Relaxed structures from a DFT study of Ge on In's site at the P core of the 30° Shockley partial in InP (F-43m)

They can include metastable forms and reference structures, such as a clean host or a free molecule. Learned potentials proposed many of the starting structures, and made any amorphous part.

The defect in the dipole's cell (GeIn287P288, charge -1), relaxed in r2SCAN:
576
Lattice="22.3452 -20.4671 0.9988 21.172 20.4671 -0.9253 0 0 16.707" pbc="T T T"
P 13.01 9.819 -0.428
In 27.543 7.222 -0.255
P 27.514 9.779 -0.253
In 15.44 10.641 -0.287
In 29.909 10.651 -0.331
P 15.476 13.202 -0.256
P 17.885 6.386 -0.242
P 25.136 6.375 -0.199
In 20.303 7.224 -0.201
P 20.286 9.782 -0.213
In 22.699 10.631 -0.204
P 22.712 13.188 -0.16
In 17.901 14.045 -0.174
In 25.12 14.044 -0.19
P 17.978 16.602 -0.077
P 25.162 16.6 -0.103
In 20.404 17.47 -0.053
In 22.921 0.412 0.023
In 15.785 0.447 0.081
P 18.291 -3.837 0.23
In 20.693 -2.986 0.182
In 27.994 -2.974 0.23
P 13.406 -0.38 0.294
P 15.958 -7.247 0.371
P 32.979 -3.732 0.362
In 13.527 -2.952 0.404
In 11.183 -6.547 0.515
In 32.952 -6.312 0.472
P 11.23 -4.03 0.531
P 8.745 -7.274 0.634
In 6.386 -2.993 0.758
In 35.422 -2.925 0.846
P 6.447 -0.429 0.887
In 4.104 0.47 1.006
P 42.977 -0.439 1.102
In 40.58 0.421 1.169
P 4.413 3.01 1.236
P 35.624 -0.394 1.28
In 6.867 3.84 1.281
P 6.925 6.4 1.399
P 11.775 2.951 1.474
In 35.926 3.882 1.52
P 10.146 -0.52 1.648
P 35.969 6.432 1.563
In 9.361 7.231 1.58
In 11.796 10.684 1.647
P 33.519 3.125 1.689
P 14.221 6.374 1.728
In 31.141 7.283 1.705
P 31.128 9.828 1.738
In 14.193 3.8 1.784
P 28.756 6.385 1.826
In 16.644 7.215 1.834
P 16.651 9.779 1.811
In 26.317 10.641 1.841
P 19.159 2.966 1.939
In 28.817 3.825 1.885
P 21.515 6.373 1.895
In 23.926 7.225 1.889
P 23.908 9.784 1.881
In 19.07 10.627 1.874
P 19.099 13.187 1.917
P 26.331 13.201 1.881
In 21.514 14.043 1.937
P 31.262 -0.449 1.974
P 26.417 2.97 1.952
In 21.571 3.815 1.96
P 21.583 16.602 2.031
In 23.997 17.47 2.007
P 24.165 -0.441 2.107
In 19.309 0.415 2.139
In 26.565 0.416 2.067
In 21.941 -16.621 2.249
P 16.913 -0.439 2.209
Ge 12.273 0.606 2.227
P 19.535 -17.486 2.3
P 22.009 -14.063 2.336
In 24.426 -13.21 2.334
In 21.992 -6.393 2.345
P 21.925 -3.839 2.272
In 17.085 -2.991 2.324
In 24.336 -2.992 2.27
In 33.51 0.659 2.33
In 17.201 -13.201 2.402
P 24.447 -10.65 2.37
P 17.204 -10.649 2.437
In 19.61 -9.797 2.383
In 26.868 -9.803 2.407
P 19.583 -7.242 2.374
P 26.857 -7.243 2.381
P 29.231 -3.83 2.352
In 31.653 -2.946 2.388
P 31.724 -10.659 2.542
In 14.756 -6.411 2.471
In 29.277 -6.386 2.451
P 14.702 -3.868 2.478
In 10.061 -3.004 2.531
In 12.374 -9.825 2.578
P 12.36 -7.28 2.63
P 34.167 -7.207 2.589
In 7.562 -6.394 2.731
In 36.603 -6.395 2.821
P 7.635 -3.837 2.791
In 7.915 0.443 2.796
P 36.666 -3.836 2.917
In 39.114 -3.009 3.017
P 2.995 -0.437 3.104
P 39.377 -0.46 3.238
In 0.605 0.435 3.163
In 36.985 0.372 3.351
P 8.14 2.947 3.352
P 37.1 2.956 3.572
In 10.625 3.697 3.617
P 10.585 6.297 3.675
In 34.771 7.261 3.67
In 32.374 3.982 3.805
P 32.34 6.51 3.797
In 12.993 7.21 3.802
P 13.005 9.788 3.753
In 29.918 10.65 3.837
P 15.455 2.91 3.909
P 17.863 6.346 3.931
In 27.545 7.232 3.915
P 27.517 9.787 3.921
In 15.43 10.634 3.889
P 15.46 13.199 3.921
P 30.028 2.968 3.96
In 17.88 3.777 3.998
In 25.201 3.819 4.031
P 25.14 6.376 3.973
In 20.282 7.204 3.975
P 20.281 9.768 3.962
In 22.695 10.628 3.972
P 22.724 13.19 4.013
In 17.886 14.039 4.006
In 25.135 14.054 3.981
In 30.117 0.389 4.102
P 22.799 2.967 4.053
P 17.954 16.597 4.112
P 25.215 16.617 4.065
In 20.376 17.462 4.127
P 20.566 -0.442 4.209
P 27.725 -0.448 4.193
In 22.957 0.415 4.185
P 23.137 -17.474 4.335
In 25.559 -16.611 4.333
In 15.542 0.341 4.254
In 18.32 -16.634 4.398
P 25.632 -14.053 4.426
In 20.797 -13.212 4.431
P 23.206 -7.243 4.441
P 18.314 -3.849 4.403
P 25.561 -3.844 4.377
In 20.711 -2.993 4.356
In 27.979 -2.989 4.414
P 13.2 -0.675 4.417
P 18.39 -14.072 4.478
In 28.059 -13.206 4.482
P 20.812 -10.652 4.47
P 28.092 -10.642 4.506
In 16.003 -9.815 4.538
In 23.226 -9.8 4.455
P 15.976 -7.269 4.544
In 18.373 -6.401 4.469
In 25.625 -6.399 4.458
P 32.992 -3.723 4.537
P 13.6 -10.666 4.633
In 30.519 -9.783 4.613
P 30.532 -7.21 4.558
In 32.955 -6.307 4.649
In 11.112 -6.381 4.694
P 11.088 -3.81 4.734
In 13.556 -3.12 4.659
P 8.728 -7.269 4.809
In 6.464 -2.987 4.909
In 35.461 -2.969 5.017
P 6.774 -0.429 4.985
In 4.326 0.429 5.133
In 33.594 0.65 5.129
P 42.894 -0.445 5.29
In 40.503 0.425 5.372
P 4.454 2.985 5.401
In 6.897 3.815 5.442
P 35.843 -0.471 5.484
P 6.936 6.38 5.563
In 35.951 3.889 5.679
P 35.976 6.436 5.746
In 9.375 7.195 5.739
P 11.832 2.808 5.841
In 11.794 10.674 5.82
P 33.562 3.101 5.862
P 14.217 6.337 5.913
In 31.132 7.29 5.904
P 31.121 9.83 5.919
In 14.242 3.758 5.982
In 28.804 3.829 6.027
P 28.748 6.387 5.998
In 16.641 7.199 6.005
P 16.645 9.766 5.983
In 19.066 10.618 6.047
In 26.306 10.618 6.018
P 19.159 2.963 6.1
P 26.406 2.971 6.124
In 21.571 3.811 6.129
P 21.512 6.368 6.067
In 23.924 7.215 6.061
P 23.897 9.772 6.057
P 19.099 13.179 6.087
P 26.301 13.172 6.064
In 21.515 14.041 6.105
P 31.465 -0.379 6.177
P 21.588 16.6 6.193
In 24.001 17.478 6.158
P 16.952 -0.455 6.286
P 24.138 -0.445 6.298
In 19.337 0.411 6.271
In 26.527 0.417 6.266
In 21.926 -16.617 6.427
P 19.516 -17.484 6.477
P 22.001 -14.059 6.514
In 24.416 -13.199 6.511
P 24.445 -10.64 6.546
In 21.989 -6.394 6.527
P 21.921 -3.84 6.459
P 29.256 -3.807 6.525
In 17.115 -3 6.494
In 24.331 -2.994 6.451
In 12.166 0.304 6.535
In 17.207 -13.199 6.581
P 17.203 -10.648 6.628
In 19.608 -9.797 6.566
In 26.867 -9.793 6.584
P 19.579 -7.243 6.561
P 26.864 -7.231 6.557
In 29.288 -6.37 6.626
In 31.681 -2.903 6.563
P 31.73 -10.689 6.709
In 12.372 -9.843 6.718
P 12.363 -7.301 6.723
In 14.786 -6.505 6.674
P 14.779 -3.979 6.684
P 34.162 -7.216 6.765
In 7.531 -6.45 6.916
In 9.946 -3.113 6.941
In 36.598 -6.404 7.01
P 7.538 -3.905 7.008
P 36.652 -3.846 7.124
In 39.093 -2.997 7.206
P 3.022 -0.426 7.184
In 7.711 0.434 7.228
In 0.625 0.434 7.275
P 39.318 -0.445 7.461
In 36.925 0.45 7.606
P 8.095 2.959 7.557
P 9.959 -0.637 7.76
P 37.099 3.005 7.763
In 34.758 7.27 7.849
In 10.581 3.711 7.858
P 10.578 6.303 7.858
P 13.005 9.784 7.927
In 32.36 3.898 7.953
P 32.348 6.451 7.965
In 12.994 7.206 7.977
In 29.906 10.64 8.019
P 15.539 2.96 8.108
P 29.991 3.001 8.126
P 17.884 6.379 8.109
In 27.541 7.216 8.097
P 20.281 9.777 8.14
P 27.51 9.772 8.099
In 15.433 10.625 8.064
In 22.694 10.625 8.149
P 15.47 13.189 8.096
In 30.17 0.454 8.207
P 22.794 2.966 8.231
In 17.947 3.823 8.177
In 25.201 3.816 8.21
P 25.133 6.372 8.152
In 20.301 7.22 8.151
P 22.703 13.182 8.191
In 17.896 14.038 8.177
In 25.109 14.035 8.16
P 25.14 16.591 8.245
P 27.774 -0.428 8.339
P 17.975 16.597 8.275
In 20.4 17.466 8.297
P 20.526 -0.436 8.398
In 15.857 0.425 8.397
In 22.927 0.412 8.375
P 23.143 -17.476 8.498
In 25.567 -16.614 8.487
In 20.707 -2.987 8.543
P 13.528 -0.496 8.547
In 18.33 -16.624 8.584
P 25.634 -14.056 8.589
In 20.798 -13.207 8.611
In 28.064 -13.219 8.644
P 20.816 -10.649 8.649
In 23.228 -9.795 8.634
P 23.212 -7.238 8.618
In 25.629 -6.389 8.632
P 18.309 -3.842 8.599
P 25.572 -3.833 8.552
In 27.99 -2.971 8.581
P 18.392 -14.064 8.661
P 28.091 -10.651 8.676
In 15.995 -9.834 8.741
P 30.529 -7.223 8.73
In 18.368 -6.398 8.654
P 32.978 -3.736 8.715
In 13.564 -3.046 8.713
P 13.575 -10.644 8.816
In 30.52 -9.799 8.776
P 15.978 -7.29 8.771
In 32.95 -6.317 8.825
In 11.185 -6.575 8.859
P 11.236 -4.062 8.88
P 8.741 -7.286 8.985
In 6.36 -3.005 9.1
In 35.421 -2.928 9.199
P 6.407 -0.442 9.224
In 4.075 0.469 9.345
P 42.975 -0.442 9.453
In 40.579 0.419 9.521
P 35.624 -0.396 9.635
P 4.411 3.006 9.586
In 6.867 3.835 9.632
P 6.921 6.394 9.749
In 35.926 3.881 9.875
P 35.969 6.432 9.921
In 9.365 7.203 9.918
P 9.988 -0.644 10.004
P 11.885 2.918 10.022
P 33.519 3.126 10.044
In 11.795 10.674 9.995
P 14.238 6.38 10.091
In 31.142 7.284 10.059
P 31.129 9.83 10.091
In 14.294 3.817 10.164
In 28.817 3.826 10.238
P 21.517 6.375 10.247
P 28.756 6.386 10.18
In 16.661 7.223 10.187
In 23.928 7.221 10.242
P 16.653 9.784 10.165
P 23.902 9.778 10.234
In 19.073 10.629 10.227
In 26.311 10.626 10.195
P 26.31 13.182 10.234
P 31.262 -0.447 10.327
P 19.17 2.972 10.292
P 26.416 2.972 10.304
In 21.581 3.818 10.311
P 19.097 13.189 10.27
In 21.512 14.043 10.29
In 26.564 0.418 10.422
P 21.577 16.601 10.384
In 23.989 17.47 10.359
P 24.163 -0.439 10.465
In 12.252 0.418 10.531
In 19.339 0.423 10.494
In 21.936 -16.622 10.598
P 21.931 -3.837 10.635
In 24.34 -2.989 10.628
P 16.943 -0.429 10.56
P 19.531 -17.489 10.651
P 22.006 -14.064 10.687
In 24.42 -13.208 10.682
P 24.443 -10.649 10.72
In 19.612 -9.797 10.744
P 19.587 -7.242 10.738
P 26.854 -7.239 10.729
In 21.996 -6.392 10.704
P 29.229 -3.824 10.699
In 17.101 -2.981 10.683
In 31.652 -2.944 10.739
In 33.511 0.659 10.685
In 17.203 -13.208 10.768
P 17.209 -10.657 10.818
In 26.862 -9.799 10.753
In 14.755 -6.407 10.844
In 29.273 -6.379 10.792
P 14.711 -3.851 10.836
P 31.726 -10.682 10.884
In 12.376 -9.824 10.934
P 34.166 -7.215 10.94
In 9.976 -3.103 10.857
P 12.36 -7.276 10.987
In 7.539 -6.434 11.081
P 7.568 -3.884 11.142
In 36.603 -6.4 11.172
In 7.838 0.43 11.156
P 36.666 -3.84 11.269
In 39.115 -3.011 11.37
P 2.99 -0.437 11.456
In 0.6 0.433 11.515
P 39.38 -0.462 11.593
In 36.987 0.371 11.704
P 8.129 2.938 11.706
P 37.101 2.954 11.927
In 10.591 3.735 12.047
P 10.575 6.326 12.036
In 34.773 7.268 12.026
P 13.005 9.794 12.105
In 32.376 3.987 12.159
P 32.342 6.515 12.152
In 12.995 7.218 12.159
In 15.432 10.638 12.243
In 29.927 10.66 12.192
P 15.513 2.973 12.301
P 30.029 2.971 12.315
P 17.882 6.374 12.29
P 25.145 6.38 12.328
In 20.3 7.22 12.331
In 27.55 7.237 12.27
P 20.287 9.78 12.317
P 27.524 9.793 12.275
In 22.701 10.633 12.326
P 15.461 13.202 12.275
In 25.133 14.054 12.337
P 22.803 2.971 12.409
In 17.938 3.814 12.365
In 25.205 3.822 12.386
P 22.723 13.194 12.367
In 17.888 14.041 12.361
P 25.204 16.617 12.419
P 27.727 -0.445 12.547
In 22.958 0.418 12.546
In 30.118 0.392 12.456
P 17.956 16.599 12.467
In 20.38 17.463 12.484
P 20.563 -0.435 12.579
In 15.648 0.428 12.607
P 23.129 -17.475 12.683
In 25.547 -16.609 12.676
P 25.565 -3.842 12.733
In 20.713 -2.987 12.716
In 18.322 -16.639 12.753
P 18.395 -14.079 12.838
P 25.625 -14.051 12.773
In 20.8 -13.214 12.786
In 28.048 -13.197 12.823
P 20.818 -10.654 12.826
P 28.088 -10.633 12.849
In 23.23 -9.801 12.81
P 23.212 -7.243 12.797
In 18.374 -6.391 12.827
In 25.629 -6.398 12.812
P 18.313 -3.837 12.768
In 27.982 -2.987 12.768
P 13.209 -0.412 12.779
In 15.999 -9.792 12.906
In 30.509 -9.761 12.935
P 15.97 -7.238 12.922
P 30.53 -7.192 12.896
P 32.994 -3.718 12.887
In 13.481 -2.962 12.898
P 13.601 -10.655 12.993
In 11.12 -6.353 13.047
In 32.956 -6.301 12.996
P 11.066 -3.765 13.071
P 8.738 -7.255 13.161
In 6.45 -2.992 13.272
In 35.463 -2.967 13.369
P 6.762 -0.432 13.36
In 4.314 0.431 13.491
In 33.596 0.652 13.483
P 42.9 -0.445 13.649
In 40.508 0.422 13.728
P 4.433 2.989 13.746
P 35.844 -0.47 13.837
In 6.865 3.834 13.78
P 6.923 6.4 13.902
In 35.953 3.891 14.032
P 35.978 6.439 14.1
In 9.336 7.289 14.053
P 11.808 2.923 14.232
P 33.564 3.103 14.215
In 11.796 10.694 14.168
P 14.222 6.369 14.272
In 31.137 7.302 14.259
P 16.651 9.781 14.339
P 31.128 9.845 14.275
In 14.246 3.8 14.357
In 28.806 3.834 14.382
P 21.519 6.374 14.424
P 28.753 6.394 14.354
In 16.65 7.217 14.364
In 23.93 7.22 14.416
P 23.903 9.777 14.411
In 19.073 10.627 14.402
In 26.311 10.624 14.372
P 19.104 13.187 14.442
P 26.306 13.178 14.418
P 31.468 -0.377 14.53
P 19.174 2.975 14.47
P 26.409 2.973 14.48
In 21.585 3.817 14.489
In 21.52 14.046 14.462
In 24.008 17.482 14.522
In 19.326 0.423 14.64
In 26.529 0.419 14.622
P 21.594 16.605 14.551
P 16.924 -0.428 14.679
P 24.14 -0.443 14.656
P 19.519 -17.487 14.832
In 21.927 -16.619 14.781
P 21.924 -3.839 14.815
In 17.088 -2.98 14.842
In 24.334 -2.993 14.807
P 22.005 -14.061 14.868
In 17.209 -13.195 14.935
In 24.419 -13.199 14.865
P 24.45 -10.641 14.9
In 19.614 -9.795 14.92
In 26.872 -9.792 14.936
P 19.584 -7.24 14.914
P 26.868 -7.23 14.91
In 21.993 -6.394 14.882
P 29.26 -3.806 14.877
In 31.684 -2.901 14.916
P 17.207 -10.643 14.98
P 31.715 -10.617 15.04
In 14.752 -6.373 15.007
In 29.291 -6.368 14.977
P 14.689 -3.812 14.982
In 12.081 0.458 14.976
In 12.376 -9.814 15.072
P 12.361 -7.265 15.08
P 34.165 -7.2 15.115
In 7.536 -6.444 15.27
In 9.94 -3.083 15.299
In 36.602 -6.396 15.363
P 7.542 -3.899 15.363
P 36.655 -3.839 15.477
In 39.096 -2.994 15.561
P 3.035 -0.423 15.553
In 0.634 0.434 15.636
In 7.712 0.478 15.589
P 39.32 -0.443 15.817
P 8.07 3.007 15.883
In 36.927 0.451 15.958
P 9.951 -0.613 16.123
P 37.102 3.006 16.116
In 10.504 3.921 16.183
P 10.541 6.472 16.163
In 34.76 7.278 16.199
In 32.362 3.901 16.306
P 32.35 6.455 16.317
In 12.99 7.247 16.331
P 15.529 2.982 16.471
P 29.993 3.003 16.479
In 17.94 3.831 16.538
In 30.173 0.455 16.561
P 22.797 2.967 16.591
In 25.204 3.818 16.567
P 27.778 -0.43 16.693
In 25.565 -16.613 16.844
P 20.518 -0.435 16.755
P 23.144 -17.475 16.853
In 18.334 -16.624 16.937
P 25.636 -14.055 16.944
P 25.576 -3.835 16.906
P 18.397 -14.065 17.012
In 20.803 -13.208 16.965
In 28.066 -13.214 17
P 20.822 -10.65 17.001
P 28.093 -10.647 17.031
In 23.235 -9.798 16.988
P 23.217 -7.241 16.971
In 18.362 -6.391 16.999
In 25.634 -6.392 16.988
In 15.986 -9.8 17.071
In 30.517 -9.783 17.136
P 30.529 -7.21 17.087
P 13.575 -10.634 17.164
